PBEsol run on Ag₉Al₂Sn in P4/mmm, Ga_Al, 1 in 4 finished: substitution energy E_sub = 0.25 eV
TM run on Hf₂AlGe₄ in P4̄m2, W_Hf, 1 in 8 (remark: doubtful: it includes the strain energy of another functional's geometry) finished: substitution energy E_sub = 1.99 eV
PBEsol+D3 run on Mg3ZnSi2O8 in P-3m1, In substituting for Si, 1 in 6 (remark: doubtful: it includes the strain energy of another functional's geometry) finished: substitution energy E_sub = 6.98 eV
r²SCAN run on tetradymite-type Sb2SeTe2 in R-3m, Au substituting for Sb, 1 in 14 (remark: doubtful: it includes the strain energy of another functional's geometry) finished: substitution energy E_sub = 1.07 eV
optB88-vdW run on HfTiS₂Se₂ in C2/m, N_S, 1 in 12 (remark: doubtful: it includes the strain energy of another functional's geometry) finished: substitution energy E_sub = 0.85 eV
HSE06 run on Mg₂Rh₃In in P4/mmm, Al_In, 1 in 4 (remark: doubtful: it includes the strain energy of another functional's geometry) finished: substitution energy E_sub = -1.17 eV
r²SCAN+D3(BJ) run on ordered HfSe₁.₇₅Te₀.₂₅ in P3m1, P_Se (site 4 of 7), 1 in 21 finished: substitution energy E_sub = 2.16 eV
PET-OMat-S (machine-learned potential) run on TbNi2Si2 in I4/mmm, Cu substituting for Si, 1 in 10 finished: substitution energy E_sub = 1.71 eV
r²SCAN+D3(BJ)-ATM run on YRhZn₄ in F4̄3m, Sc_Y, 1 in 4 finished: substitution energy E_sub = -0.06 eV
MACE-MPA-0 (machine-learned potential) run on B₃Si in Imma, Cr_B (site 2 of 4), 1 in 24 finished: substitution energy E_sub = 1.94 eV
HSE06 run on CaSO₄ in I4₁/a, Ag_Ca, 1 in 8 (remark: doubtful: it includes the strain energy of another functional's geometry) finished: substitution energy E_sub = 8.89 eV
PBEsol run on anatase TiO2 in I41/amd, As substituting for O, 1 in 20 finished: substitution energy E_sub = 7.49 eV
MACE-MPA-0 (machine-learned potential) run on Ca3MgN in Pm-3m, Bi substituting for Mg, 1 in 8 finished: substitution energy E_sub = -2.58 eV
HSE06 run on Sr₄OCl₆ in P6₃mc, Pb_Sr (10-fold site), 1 in 16 finished: substitution energy E_sub = 4.08 eV
LAK run on MgB7 in Imma, Zn substituting for B (site 1 of 5), 1 in 28 (remark: doubtful: it includes the strain energy of another functional's geometry) finished: substitution energy E_sub = 4.18 eV
r²SCAN run on Hf₂S in P6₃/mmc, Mo_Hf, 1 in 16 finished: substitution energy E_sub = 2.11 eV
AM05 run on MgY₂Sn₉ in P4/mmm, Lu_Y, 1 in 4 (remark: doubtful: it includes the strain energy of another functional's geometry) finished: substitution energy E_sub = 0.46 eV
r²SCAN run on InGaAl₂Sb₄ in I4̄, Cd_In, 1 in 5 (remark: doubtful) finished: substitution energy E_sub = 0.66 eV
vdW-DF-cx run on CdHgSSe in Cm, Bi substituting for S (site 1 of 4), 1 in 8 (remark: doubtful: it includes the strain energy of another functional's geometry) finished: substitution energy E_sub = 2.37 eV
vdW-DF-cx run on Sr5Zn6 in C2/m, Mg substituting for Zn (site 3 of 3), 1 in 18 (remark: doubtful: it includes the strain energy of another functional's geometry) finished: substitution energy E_sub = 0.50 eV
r²SCAN+SOC run on face-centered cubic Pd, Ti_Pd, 1 in 27 finished: substitution energy E_sub = -3.51 eV
r²SCAN+rVV10 run on ScRhPtSn in I-4m2, Co substituting for Rh, 1 in 8 finished: substitution energy E_sub = 1.12 eV
HSE06 run on Ca₆Zn₅Ga in C2/m, Mg_Zn (site 2 of 3), 1 in 15 finished: substitution energy E_sub = 0.32 eV
SOGGA run on BaAu₃Si in C2/m, Hf_Ba, 1 in 6 (remark: doubtful: it includes the strain energy of another functional's geometry) finished: substitution energy E_sub = 2.10 eV